Simulation summary

reaction Ru(EtCp)(dmpd)* + O* → Ru(cyclo[C(CH2CH2)CHCHCHCH])(dmpd)* + OH* on Ru(10-11), dmpd: 2,4-dimethylpentadienyl
functional: RPBE//rev-vdW-DF2
activation barrier from the separately adsorbed reactants: 1.43 eV

subsurface interstitial P under the Si-terminated MnP-type RhSi(011) surface, axes b < a < c, 1.3 P atoms/nm², most stable site 2.15 to 4.3 Å deep
functional: rev-vdW-DF2
remark: a whole plane shifted sideways, so it may depend on the slab's size; metastable, as a structure with a displaced host atom lies lower
height of P above the clean surface's top atoms: -4.29 Å
distance from P to the nearest Rh: 2.18 Å
distance from P to the nearest Si: 2.35 Å
Bader charge of P: -0.41 e

deposition of PtSi(s) from PtCl2(CO)2(g) and 4 SiH3Cl(g), releasing 3 SiCl2(g), 2 CO(g) and 6 H2(g)
functional: CCSD(T) with measured sublimation enthalpies and rev-vdW-DF2's formation energy of the solid
reaction enthalpy at 298 K: 1.52 eV

interstitial O in amorphous InGaZnO4, at a site where it rests at charge 0 as a peroxide ion, with O bonded to Ga at 2.04 Å, Zn at 2.16 Å, In at 2.27 Å, and O bonded to Ga at 2.06 Å, Ga at 2.15 Å, In at 2.42 Å, Fermi level at the conduction band minimum, against ½O2
functional: DD-PBE0
remark: a learned potential made the glass; not checked against measurements, and a related check on crystals missed; one site in one model
formation energy (charge 0): 0.81 eV
formation energy (charge -2): -1.64 eV

amorphous mixed oxide of indium, gallium and zinc in the atomic proportions 1:1:4, Zn atom (bonded to 4 O; 3.83 Å from the defect) at an O vacancy holding one H (charge +1; as H on metal; the missing O was bonded to 1 Ga and 2 Zn; nearest metals Ga at 1.7 Å, Zn at 1.9 Å, Zn at 2.9 Å, Ga at 3.4 Å and Zn at 3.4 Å)
functional: r2SCAN
remark: not checked against measurements; a learned potential made the glass; without the cell's charged background, about 0.2 eV higher per unit of positive charge; with the core hole its sign may differ
initial-state Zn 1s binding-energy shift (relative to its element's mean in the defect-free film): 0.20 eV
initial-state Zn 1s binding-energy shift (relative to the same atom without the defect): -0.12 eV

gas-phase reaction Al(CH3CH(CH2)CH3)2(Me-amd) → Al(CH3CH(CH2)CH2)(Me-amd) + CH3CH(CH3)CH3, Me-amd: N,N'-dimethylacetamidinate
functional: RPBE//PBE0-D3(BJ)
remark: the same calculation in ωB97M-V missed its lab check on main-group barriers
activation enthalpy at 298 K (one step): 216.3 kJ/mol

a regular Hf-O bond near the interface of amorphous HfO2 on amorphous InGaZn4O7, 1.7 Å into the amorphous HfO2 from interface 2, total charge 0, reaction: among the atoms of Hf-O + HF, a step that breaks In-F, Zn-F, Hf-O, Hf-O and O-H and forms Zn-O, O-H, Hf-F and Hf-F
functional: HSE06
remark: one path at one site in one model; not checked against measurements
reaction energy (final less initial state): 1.02 eV

Al2O3 on (0001)-oriented Al0.25Ga0.75N, Al atom (bonded to 1 F at 1.69 Å, 2 O at 1.74 to 1.81 Å and 1 N at 1.82 Å; bonded to the added F; 0.7 Å into the amorphous Al2O3 from the interface at the N face (000-1) of Al0.25Ga0.75N) at an O vacancy with added 2 F (charge 0; 1.2 Å into the amorphous Al2O3 from the interface at the N face (000-1) of Al0.25Ga0.75N) in a stack
functional: r²SCAN ΔSCF on HSE06 geometries
remark: atoms' shifts narrowly missed their lab check; one small model of the interface; the glass has partly ordered; the frozen core made Al's shifts 12% off in test molecules; includes this model's interface dipole
core-level Al 2p binding-energy shift (relative to the mean line inside the Al0.25Ga0.75N without the defect): 1.40 eV

amorphous AlF3, reaction Al* + 3 F* + 3 HCl(g) → Al vacancy + AlCl3(g) + 3 HF(g) at a top Al atom (originally bonded to 5 F), 1.39 nm² cell
functional: r²SCAN+rVV10
remark: this method missed its lab check on which materials etch; one site of one small amorphous model
overall reaction energy per atom removed: 5.06 eV

amorphous Al2O3 surface at a coverage of 7.2 F atoms per nm², surface Al atom (bonded to F and 3 O, and to F of the adsorbate; 3.5 Å below the adsorbate-free surface's top heavy atom) beside reacted MoF6 (turned into F6MoO (with O from the slab, on Al)), coverage 0.90 per nm²
functional: PBEsol ΔSCF on r²SCAN+rVV10 geometries
remark: its lab check passed, but had no case like this; one small patch, and a learned potential made the glass; the surface is metastable, as it has a lower form; other products may be lower
core-level Al 2p3/2 binding-energy shift (relative to the substrate's own line): 0.26 eV

TiC (space group Fm-3m), dissolved W, rich limits set by the pure elements or spontaneous vacancies, ignoring other compounds
functional: optB86b-vdW on r²SCAN geometries
remark: the same calculation in r2SCAN missed its lab check; this route is in doubt
equilibrium activation energy of diffusion by Ti vacancies, from its most stable site (Ti-rich): 10.59 eV
equilibrium activation energy of diffusion by Ti vacancies, from its most stable site (C-rich): 9.72 eV

neutral Sc atom interacting with a neutral La atom in vacuum, lowest electronic state found, relative to the separate atoms
functional: scalar-relativistic MP2
remark: not checked against measurements; less sure, as one determinant describes the pair poorly
interaction energy (1.3 Å apart): 51.39 eV
interaction energy (1.5 Å apart): 23.12 eV

amorphous mixed oxide of indium, gallium and zinc in the atomic proportions 4:2:3, In atom (bonded to 5 O; to 6 O without the defect; 2.22 Å from the defect) at an O vacancy (charge 0; the missing O was bonded to 3 In; nearest metals In at 1.6 Å, In at 2.0 Å, In at 2.2 Å, Ga at 3.0 Å and Zn at 3.2 Å)
functional: r2SCAN
remark: such values missed their lab check, which had only other elements; a learned potential made the glass
quadrupole coupling C_Q of ¹¹⁵In: -291 MHz
field-gradient asymmetry η: 0.34

gaseous GeMe2(NMe2), name: (dimethylamido)dimethylgermanium
functional: r²SCAN-D4//ωB97X-D3(BJ)
remark: not checked against measurements
vertical ionization energy: 6.56 eV
adiabatic ionization energy: 5.78 eV
vertical electron affinity: 0.48 eV
adiabatic electron affinity: 1.18 eV
anion vertical detachment energy: 1.99 eV

beta-Si3N4 (space group P6_3/m), native Si interstitial, charge -1, spin 1/2, about Cs symmetry, nucleus: N with 3 Si at 1.74 to 1.76 Å, 3.07 Å from the atom with the most spin, mean of 2 alike
functional: DD-PBE0 on HSE06 geometries
isotropic ¹⁴N hyperfine coupling a: 3.60 MHz
axial ¹⁴N hyperfine coupling b (A∥ = a + 2b): 0.89 MHz
quadrupole coupling eQVzz/h of ¹⁴N: -2.43 MHz
net spin on the atom (in its Voronoi cell): 0.023 electrons

polar orthorhombic (Pca21) Hf0.5Zr0.5O2 with Y on 6.25% of the cation sites, Gd on 6.25% of the cation sites and compensating vacancies on 3.12% of the O sites, stress-free, one quasi-random Hf14Zr14Y2Gd2O62 cell, uniform polarization reversal with oxygen crossing the cation planes, through Pbcm
functional: r2SCAN
remark: the same calculation in r2SCAN+rVV10 missed its lab check; real films switch at far lower fields
intrinsic coercive field from the path's steepest slope (forward): 22.2 MV/cm
intrinsic coercive field from the path's steepest slope (backward): 29.3 MV/cm